DFT results

DFT (r2SCAN) gives an O atom (bonded to 1 In and 2 Ga; 1.70 Å from the defect) at interstitial H (charge +1; as a hydroxyl; nearest metals Ga at 2.5 Å, Zn at 2.5 Å, Zn at 2.7 Å, Ga at 2.8 Å and Ga at 3.0 Å) in a-InGaZnO$_{4}$ (remark: such values missed their lab check; a learned potential made the glass; includes a lasting rearrangement of the glass) a ¹⁷O NMR quadrupolar coupling parameter C_Q of -4.77 MHz and an EFG tensor asymmetry of 0.57. r²SCAN+rVV10 gives the band of the rock of CH3 bonded to N (mixed with the antisymmetric deformation of CH3 bonded to N; the highest in wavenumber of 3 such; 2 modes per cell) at the reacting site after the step O-H* + HfCp(NMe2)3 → O-Hf(C5H5)(NMe2)2* + HNMe2 on α-cristobalite SiO$_{2}$(101) surface with 4.9 single silanol groups per nm² (supercell cross-section 1.6 nm²) (remark: such values missed their lab check in r2SCAN+rVV10; the product may have lower forms) an intensity-weighted ⟨ν̃_harm⟩ of 1279 cm^-1. ωB97M-V//r²SCAN+rVV10 with a CCSD(T) cluster correction predicts that the etch step (*Si)SiF3 + HF(g) → *SiH + SiF4(g) (HF breaking the last Si-Si back bond; once the site has reacted with 2 F2; Ge in place of one of the site's Si neighbours) on Si(100)-(2×1):F with one F on each dimer atom (1.18 nm^2 surface supercell) (remark: r2SCAN+rVV10 missed its lab check on barriers) has a reaction barrier with respect to the adsorbed reactant of 1.77 eV, a TS energy relative to separated reactants of 1.47 eV, an energy barrier of the back reaction from the adsorbed products of 3.30 eV and an overall energy barrier, desorption included (largest energy rise from any state to any later state) of 1.77 eV. rev-vdW-DF2//r²SCAN+rVV10 gives the reaction CF3C2H4SH → C3H4F3S* + H* (by C-H scission) on bare Ru(0001) (1.01 nm² cell) (remark: r2SCAN+rVV10 missed its lab check on barriers) an energy barrier with respect to the adsorbed state of 0.59 eV and a TS energy relative to separated reactants of -1.07 eV. HSE06-D3//r²SCAN+rVV10 gives SiH4 adsorbed on chlorinated monoclinic HfO2(-111), with 2.3 terminal Cl and 6.9 bridging Cl per nm² (coverage 0.76 per nm², intact) (remark: not checked against measurements) an energy of adsorption, negative when adsorption is favorable of -0.27 eV.